At the LC-ωPBE-D3(BJ)/SMD//B3LYP-D4 level, the aqueous cleavage of the Si-O bond of Si(C3H7)(OH)2-OSiH3 (a cluster model of a low-k film or a silane's monolayer) by HF (3 added explicit waters, c(etchant) = 1 mol/L, along the associative path) (remark: this method missed its lab check; in ωB97M-V/SMD it lies below a neighboring minimum, so is no barrier from that side) shows a Gibbs free energy of the second transition state (H transfer) relative to the separated reactants at 25 °C of 52.4 kJ/mol and a TS3 free energy vs. free reactants (Si-O bond rupture, 25 °C) of 52.0 kJ/mol.
According to r2SCAN-D4/SMD//B3LYP-D4, Y–O bond cleavage in Y(OH)F(H<sub>2</sub>O)-OY(OH)<sub>2</sub>(H<sub>2</sub>O) (a cluster model of Y<sub>2</sub>O<sub>3</sub>) by HF together with H<sub>3</sub>O⁺ in aqueous solution (pathway with the new ligand coordinating to the metal first, 3 additional explicit waters, preformed etchant complex at 1 mol/L) (remark: this method missed its lab check; in ωB97M-V/SMD it lies below a neighboring minimum, so is no barrier from that side; includes the metal's uptake of water; the metal may hold too few waters; forms with a further bridge, which can be much lower, were left out) has a Gibbs free energy change ΔG on going from the separated reactants to the second TS (Y–O scission) at 25 °C of -178.8 kJ/mol.
According to ωB97M-V/SMD//B3LYP-D4, Ge-Ge bond cleavage by HF in the germanium cluster model GeH<sub>2</sub>(OH)-GeH<sub>3</sub> in water (3 added explicit waters, c(etchant) = 1 mol/L, along the associative path) (remark: this method missed its lab check; no saddle was found, so a constrained structure stands in for it; in ωB97M-V/SMD it lies below a neighboring minimum, so is no barrier from that side) has a G<sub>rel</sub> of the second TS (Ge–Ge bond rupture, 25 °C, zero at the isolated reactants) of 139.7 kJ/mol.
At the LC-ωPBE-D3(BJ)/SMD//B3LYP-D4 level, Si-Si bond cleavage in SiH<sub>2</sub>(OH)-Si(SiH<sub>3</sub>)<sub>3</sub> (a cluster model of silicon) by HF in aqueous solution (3 added explicit waters, c(etchant) = 1 mol/L, along the associative path) (remark: this method missed its lab check; in ωB97M-V/SMD it lies below a neighboring minimum, so is no barrier from that side; the vibrations don't confirm a saddle) shows a G<sub>rel</sub> of the second TS (Si–Si bond rupture, 25 °C, zero at the isolated reactants) of 68.9 kJ/mol.
At the PBE0-D3(BJ)/SMD//B3LYP-D4 level, HF/H<sub>3</sub>PO<sub>4</sub>-induced Si–O scission in Si(OSiH<sub>3</sub>)<sub>3</sub>-OH (a cluster mimicking SiO<sub>2</sub>) in aqueous medium (3 additional explicit water molecules, 1 M preassociated etchant, associative pathway) (remark: this method missed its lab check; in ωB97M-V/SMD it lies below a neighboring minimum, so is no barrier from that side) shows a Gibbs free energy of the second transition state (H transfer) relative to the separated reactants at 25 °C of 39.8 kJ/mol and a ΔG‡ of TS3 (step with 2 H transfers) with respect to the separated reactants at 25 °C of 36.9 kJ/mol.
According to r2SCAN-D4/SMD//B3LYP-D4, aqueous-phase Si–N bond breaking by HF in silicon nitride modeled by the Si(NH<sub>2</sub>)<sub>3</sub>-NHSi(NH<sub>2</sub>)<sub>3</sub> cluster (3 added explicit waters, c(etchant) = 1 mol/L, along the associative path) (remark: this method missed its lab check; in ωB97M-V/SMD it lies below a neighboring minimum, so is no barrier from that side) has a Gibbs free energy of the second transition state (H transfer) relative to the separated reactants at 25 °C of -25.9 kJ/mol.
At the ωB97M-V/C-PCM//B3LYP-D4 level, Si–Cl bond cleavage in SiH<sub>3</sub>-Cl by F⁻ in aqueous solution (3 added explicit waters, c(etchant) = 1 mol/L, along the associative path) (remark: this method missed its lab check; no saddle was found, so a constrained structure stands in for it) shows a Gibbs free energy change ΔG on going from the separated reactants to the second TS (Si–Cl scission) at 25 °C of -32.8 kJ/mol.
At the LC-ωPBE-D3(BJ)/SMD//B3LYP-D4 level, the aqueous cleavage of the Si-N bond of Si(NH2)3-NH2 (a cluster model of silicon nitride) by water (helped by acetic acid) (3 added explicit waters, c(etchant) = 1 mol/L, along the associative path) (remark: this method missed its lab check; in ωB97M-V/SMD it lies below a neighboring minimum, so is no barrier from that side) shows a Gibbs free energy of the second transition state (H transfer) relative to the separated reactants at 25 °C of -16.3 kJ/mol.
At the ωB97M-V/SMD//B3LYP-D4 level, the aqueous cleavage of the Si-H bond of Si(SiH3)3-H (a cluster model of silicon) by OH⁻ with N(CH3)4⁺ (3 additional explicit water molecules, 1 M preassociated etchant, associative pathway) (remark: this method missed its lab check; in ωB97M-V/SMD it lies below a neighboring minimum, so is no barrier from that side) shows a Gibbs free energy change ΔG on going from the separated reactants to the second TS (Si–H scission) at 25 °C of 70.7 kJ/mol.
At the PBE0-D3(BJ)/SMD//B3LYP-D4 level, the aqueous cleavage of the B-O bond of B(OH)2-OPO(OH)2 (a cluster model of borophosphosilicate glass) by water (3 further explicit waters, in pure water, associative path) (remark: this method missed its lab check; in ωB97M-V/SMD it lies below a neighboring minimum, so is no barrier from that side) shows a Gibbs free energy of the second transition state (H transfer) relative to the separated reactants at 25 °C of -11.1 kJ/mol.
At the ωB97M-V/C-PCM//B3LYP-D4 level, Si–O bond cleavage by H<sub>3</sub>PO<sub>4</sub> in the low-k organosilicate cluster model Si(CH<sub>3</sub>)(OH)<sub>2</sub>-OH in aqueous solution (3 added explicit waters, c(etchant) = 1 mol/L, along the associative path) (remark: this method missed its lab check; in ωB97M-V/SMD it lies below a neighboring minimum, so is no barrier from that side) shows a Gibbs free energy change ΔG on going from the separated reactants to the second TS (Si–O scission) at 25 °C of 54.0 kJ/mol.
At the ωB97M-V/SMD//B3LYP-D4 level, the aqueous cleavage of the Si-N bond of Si(NH2)2-NH in the ring Si(NH2)2NH(SiH2NH) (a cluster model of silicon nitride) by HF with H3O⁺ (3 additional explicit water molecules, 1 M preassociated etchant, associative pathway) (remark: this method missed its lab check; in ωB97M-V/SMD it lies below a neighboring minimum, so is no barrier from that side) shows a Gibbs free energy of the second transition state (H transfer) relative to the separated reactants at 25 °C of -66.9 kJ/mol.